Calculated properties

orthorhombic Al7CrTa16O48 [Fmmm, orthorhombic]
functional: r2SCAN
E_form: -3.04 eV/atom

tetragonal Cs3IrF7 [P4/mbm, tetragonal]
functional: r2SCAN
remark: the magnetic order is undecided
maximum atomic magnetic moment μ_max: 0.51 Bohr magnetons
μ_0M: 0.05 T
E(lowest non-FM order) − E(FM): 0.0 meV per magnetic atom

tetragonal ZnGaAlS4 [I-4, tetragonal], (101) slab
functional: r2SCAN
surface energy σ: 0.73 J m-2

tetragonal Zr3Zn [I4/mmm, tetragonal], (001) slab
functional: PBEsol
surface energy σ: 1.75 J m-2